Q: What does LDA give for hexagonal FeB (space group P-6m2)?
A: The density of states N(E) averaged over approximately E<sub>F</sub> ± 0.2 eV is 0.429 states/eV per atom and the ⟨v<sub>F</sub>⟩ is 3.711 10⁵ m/s.

Task: estimate the MACE-MPA-0 (machine-learned potential) result for rhombohedral Al<sub>7</sub>P<sub>5</sub>As<sub>2</sub> (space group R3m).
Answer: formation energy per atom -0.58 eV per atom